DFT results

Task: estimate the PBEsol ΔSCF on r2SCAN+rVV10 geometries result for a Ti atom (in Cl3Ti; bonded to 3 Cl, and to 3 O of the surface) of the adsorbed product of the step O-H* + TiCl4 → O-TiCl3* + HCl on hydroxylated MgO(111), with 13.1 bridging OH per nm² (coverage 1.09 per nm²) (remark: not checked against measurements; the product may have lower forms; less sure, as electrons probably drifted into a level that the hole pulls down; less sure for a transition metal in a compound).
Answer: Ti 2p3/2 XPS peak shift in binding energy, referenced to Ti with 4 bonded Cl neighbours in TiCl4 vapour -4.57 eV

Q: What does PBEsol give for (Y, Ta) co-doped SrZrO3 perovskite (1 Y and 1 Ta on Zr sites per 8 f.u.) (lowest-energy arrangement among those sampled, no residual stress, space group P-1, pseudocubic axes a ≤ b ≤ c, single domain, 0 K, constant-strain conditions) (remark: the same calculation in r2SCAN+rVV10 missed its lab check)?
A: The isotropic average of the static dielectric tensor is 43.4, the a-axis static dielectric constant is 50.4, the static permittivity ε_b is 45.5 and the total (ionic + electronic) dielectric constant in the c direction is 34.4.

Q: What does r2SCAN with HSE06 band edges give for a substitutional Au impurity at the Li site in ferroelectric lithium niobate (#161) (Δμ_i = 0 for all elements, relative to the elemental phases) (remark: not checked against measurements)?
A: The defect formation energy E^f for a mid-gap Fermi level is 5.81 eV and the stable charge state q at midgap E_F is 0.00 e.

Task: estimate the r2SCAN+rVV10 result for the band of the bend of OH bonded to two Hf (mixed with the Ti-O stretch of O bonded to Hf and Ti; the 4th highest in wavenumber of 5 such; one mode per cell) at the reacting site after the step O-H* + TiCl4 → O-TiCl3* + HCl on hydroxylated (-111) face of monoclinic-phase HfO2 with singly coordinated OH at 2.3 nm⁻² and bridging OH at 2.3 nm⁻² (cell covering 1.3 square nanometres) (remark: not checked against measurements; the product may have lower forms).
Answer: IR intensity per cell with the field normal to the surface 7.5 km/mol

Task: estimate the r2SCAN+rVV10 result for initially bare GaN(10-10) with 2.0 N per nm² removed and 3 F put in place of each (simulation cell with a 0.99 nm² cross-section parallel to the surface).
Answer: vacuum-level shift ΔE_vac from the unmodified surface, with the slab-interior potential as reference 2.42 eV

Q: What does harmonic transition-state theory on r2SCAN+rVV10//rev-vdW-DF2 give for MoO2Cl2* → MoO2Cl* + Cl* on Mo(321) precovered with 7.2 Cl/nm² (1.11 nm² of surface per periodic cell) (remark: the same calculation in rev-vdW-DF2 missed its lab check on clean surfaces' barriers; the layer rearranges into a higher form than its reference, and a lower one may exist; the saddle is mainly another motion than the bond's breaking; may be too fast, as any rise to the separated fragments isn't counted)?
A: The lg(k_fwd/s⁻¹) at 200 °C is 7.8, the lg(k_fwd/s⁻¹) at 300 °C is 8.7, the lg(k_fwd/s⁻¹) at 400 °C is 9.3 and the log10 of the unblocked reaction probability per gas-surface encounter at 300 °C (no blocking by the layer) is 0.0.

Task: estimate the r2SCAN result for a Ga-on-P antisite in cubic gallium phosphide (spin-polarized, total moment 3 μB at charge state +1 and 2 μB at charge state 0) (remark: the spin is unsure).
Answer: total mass-weighted distortion ΔQ (+1/0) 2.15 amu^½ Å and largest shift in atomic position between the relaxed +1 and 0 charge states 0.09 Å

Q: What does HSE06 give for N on O's site next to S on O's site in β-Ga2O3 (C2/m) (charge 0, spin 1/2, on the O site with 3 Ga at a mean 1.91 Å and the O site with 3 Ga at a mean 1.87 Å, about C1 symmetry, nucleus: O with 3 Ga at 1.84 to 1.94 Å, 3.03 Å from the atom with the most spin) (remark: this charge is never the stable one)?
A: The smallest-magnitude principal value of the ¹⁷O hyperfine tensor is 1.10 MHz, the intermediate-magnitude principal value of the ¹⁷O hyperfine tensor is 1.13 MHz, the ¹⁷O HFC principal value A_ii (greatest in magnitude) is -7.91 MHz and the core contribution to the ¹⁷O Fermi contact term is 2.33 MHz.

Task: estimate the r2SCAN result for an extra Au atom in amorphous TaB2 (relaxed from the largest voids, mean over sites) (remark: a learned potential made the glass).
Answer: Bader charge of Au at the saddle point of the lowest-barrier hop -0.78 e, atomic volume of Au from Bader analysis, saddle point of the easiest hop 18.3 Å3, local magnetic moment of Au at the transition state of the lowest-barrier jump 0 μB and d_min(Au–X), X = any atom, at the lowest-energy-barrier saddle point 2.14 Å

Task: estimate the r2SCAN+rVV10 on rev-vdW-DF2 geometries result for an ordered monolayer of the thiol C4H10S (R-SH → RS* + H*, R = butyl, H* on a surface anion) on clean hexagonal La2O3(0001) (remark: not checked against measurements; a small difference, which magnifies errors; at one density or more, includes a rearrangement of the surface).
Answer: grafting energy per additional molecule between grafting densities of 2.99 and 3.74 nm⁻² (negative = favourable) -2.8 eV and grafting energy per additional molecule between grafting densities of 3.74 and 4.99 nm⁻² (negative = favourable) -0.1 eV

Q: What does r2SCAN+rVV10 give for a free-standing (110) slab of monoclinic (P21/c) Hf0.5Zr0.5O2 with 8 cation layers (hafnium and zirconium occupying alternate planes, 3 NH3 added to each face of the 38 Å² cell) (remark: not checked against measurements; some molecules are loosely bound and turn easily; sensitive to the arrangement of H)?
A: The mean metal–ligand bond distance ⟨d⟩ in metal layer 7 numbered from the termination with the higher vacuum level is 2.149 Å and the mean metal–ligand bond distance ⟨d⟩ in metal layer 8 numbered from the termination with the higher vacuum level is 2.125 Å.

Q: What does r2SCAN+rVV10//rev-vdW-DF2 give for SiCl3OC(CH3)(CHC(CH3)(O)) adsorbed on Sc/Si-terminated ScSi(010) (axes c < a < b) (remark: the same calculation in rev-vdW-DF2 missed its lab check on binding energies; a lower, chelated state may have been missed)?
A: The free energy of adsorption with harmonic vibrational contributions at 200 °C and 10 Pa is -2.06 eV, the free energy of adsorption with harmonic vibrational contributions at 300 °C and 10 Pa is -1.76 eV and the free energy of adsorption with harmonic vibrational contributions at 400 °C and 10 Pa is -1.46 eV.

Task: estimate the harmonic transition-state theory on r2SCAN+rVV10//rev-vdW-DF2 result for the dissociation step Si3H8(a) → SiH3SiH2(a) + SiH3(a) on the Si-terminated TaSi2(10-12) slab with extra Si preadsorbed at an areal density of 11.8 nm⁻² (1.53 nm² of surface per periodic cell) (remark: the same calculation in rev-vdW-DF2 missed its lab check on clean surfaces' barriers).
Answer: lg(k_fwd/s⁻¹) at 200 °C 1.3, lg(k_fwd/s⁻¹) at 300 °C 3.1, lg(k_fwd/s⁻¹) at 400 °C 4.4, log10 of the backward rate constant in site⁻¹ s⁻¹ at 300 °C and unit coverages -11.5 and reactive sticking coefficient at 300 °C (log10) -8.5

Q: What does ωB97M-V//ωB97X-D3(BJ) give for gaseous SbO2(OH) (name: hydroxodioxoantimony)?
A: The excess-electron orbital weight outside the occupied free-atom shells (relaxed anion) is 5 %.

Q: What does r2SCAN+rVV10 give for a 5-atom Mg cluster on α-cristobalite SiO2(101) with 4.9 single silanols per nm² (lowest heaped or upright form) (remark: may include a change of the surface itself)?
A: The shortest intracluster Mg–Mg distance is 2.99 Å, the minimum distance to surface O atoms is 2.11 Å, the m_s of the cluster (Hirshfeld, net) is 0.1 μB and the E_adh (vs. isolated cluster at its as-adsorbed geometry, positive if bound) is 1.45 eV.

Q: What does PBEsol on r2SCAN geometries give for the recoil ejection of N from the surface of bare TiN(111), ending in Ti (N sitting 1.14 Å below the top atom, 6-fold coordinated to substrate Ti, kicked straight out along the normal, lateral cell area 0.93 nm², 0 K) (remark: not checked against measurements)?
A: The frozen-geometry removal energy E_rem of neutral N is 9.49 eV.

Task: estimate the r2SCAN result for the complex formed by a substitutional Hf impurity at the In site and an In-site vacancy in cubic indium oxide (ground-state configuration in each charge state) (remark: not checked against measurements).
Answer: relaxation volume of the defect with charge -2, electron chemical potential at the VBM 3.8 Å3, defect relaxation volume in charge state -2 at E_F = E_CBM -7.0 Å3, lowest (most negative or least positive) strain derivative of the formation energy among defect orientations, (001) biaxial tension, charge state -2, Fermi level at the valence band maximum -63 meV/%, upper bound over defect orientations of the formation energy change per unit tensile biaxial strain in the (001) plane, charge -2, Fermi level at VBM -27 meV/%, lowest slope of formation energy vs. tensile strain among defect orientations, uniaxial stress along [110], charge -2, Fermi level at the valence band maximum -44 meV/% and max ∂E_form/∂ε for [110] uniaxial stress, tension positive, maximum taken over orientations, charge state q = -2, ε_F = VBM 19 meV/%

Q: What does harmonic transition-state theory on rev-vdW-DF2 give for SiHSiH_ad → 2 SiH_ad on Rh(100) (remark: this method missed its lab check on barriers; an adsorbate has partly split)?
A: The lg(k_fwd/s⁻¹) at 200 °C is 1.1, the lg(k_fwd/s⁻¹) at 300 °C is 3.2 and the lg(k_fwd/s⁻¹) at 400 °C is 4.6.

Task: estimate the HSE06 on r2SCAN geometries result for an O atom (bonded to 3 In and 1 Ga at 1.95 to 2.35 Å) in amorphous indium-gallium oxide (3:1 In:Ga) (pristine structure from quench run 8) (remark: such values missed their lab check; a learned potential made the glass).
Answer: ¹⁷O quadrupolar coupling constant C_Q -1.61 MHz

Q: What does r2SCAN+rVV10//rev-vdW-DF2 give for the balanced reaction 5 MoI4 + 8 SiH3CH3 → Mo5Si3 + 5 SiI4 + 8 H2 + 8 CH4 (solid Mo5Si3, all other species gaseous) (remark: this method missed its lab check, putting depositions too far uphill)?
A: The reaction energy without zero-point or thermal corrections is -12.92 eV, the Gibbs free energy of reaction at 200 °C and 1 bar partial pressure of each gas is -15.58 eV, the Gibbs free energy of reaction at 300 °C and 1 bar partial pressure of each gas is -16.16 eV and the Gibbs free energy of reaction at 400 °C and 1 bar partial pressure of each gas is -16.73 eV.

Task: estimate the RPBE result for Pd diffusion along the fcc Cu Σ3[1-10](111) STGB (remark: the same calculation in r2SCAN missed its lab check).
Answer: segregation energy relative to the most stable site in bulk Cu (negative = favourable) 0.00 eV

Task: estimate the r2SCAN+rVV10//rev-vdW-DF2 result for Si2H6* → SiH3SiH2* + H* on Cl-precovered, Si-terminated Mo3Si(110) (8.9 Cl/nm²) (1.35 nm² of surface per periodic cell) (remark: the same calculation in rev-vdW-DF2 missed its lab check on clean surfaces' barriers; the layer rearranges into a higher form than its reference, and a lower one may exist; no saddle, and the path may rise further).
Answer: highest energy on the proposed pathway, referenced to products adsorbed on separate slabs 0.58 eV and E_max of the proposed path vs. gas-phase reactant 0.74 eV

Q: What does r2SCAN ΔSCF on r2SCAN+rVV10 geometries give for a Cl atom (in Cl3In; bonded to In; one of 2 alike) of reacted InCl3 (inserted into a surface Ge-Si bond) on H-terminated Si0.5Ge0.5(100)-(2×1) (one H per dimer atom) (adsorbed at an areal density of 0.82/nm²) (remark: not checked against measurements; one random arrangement of the alloy; other products may be lower)?
A: The Cl 2p3/2 core-level shift (CLS) from the line of Cl bound to In in gas-phase InCl3 is -3.22 eV, the initial-state contribution to the Cl 2p3/2 core-level shift relative to Cl bonded to In in gas-phase InCl3 is -1.62 eV and the final-state relaxation contribution to the Cl 2p3/2 chemical shift from chlorine bonded to indium in the free InCl3 molecule is -1.60 eV.

Q: What does ωB97X-D3(BJ) give for the transition state for gas-phase oxidative addition of CH4 to Mo(C6H6)(CO)2 to give MoH(C6H6)(CH3)(CO)2 (via the spin-singlet route)?
A: The breaking carbon–hydrogen bond distance is 1.65 Å, the breaking-bond C-H MBO is 0.27, the Mo···C separation in the nascent bond is 2.29 Å, the Mayer bond order between the bond-forming Mo and C atoms is 0.76, the Mo···H separation in the nascent bond is 1.69 Å and the Mayer bond order between the bond-forming Mo and H atoms is 0.56.